Calculated properties

DFT-HSE06 predicts that AgCu3Cl4 [I-42m] has a calculated bandgap of 2.20 eV.